DFT results

Crystal; Symmetry; Theory; Formation energy [eV per atom]
AgRb2PS4; P-1; HSE06+D3; -0.9
MgLiBN2; I-4m2; r²SCAN; -1.1